A surface Ta atom (bonded to 5 N, and to F of the adsorbate; 0.5 Å below the adsorbate-free surface's top heavy atom) beside adsorbed atomic F on clean, distorted cubic TaN(100) surface (adsorbed at an areal density of 0.65/nm²) was studied in r2SCAN on r2SCAN+rVV10 geometries (remark: the thin slab distorts; the surface is metastable, as it has a lower form), where its ground-state partial charge on Ta from Bader analysis equals 2.16 e and its Q_Bader of Ta (final state, incl. core-hole charge) equals 1.67 e.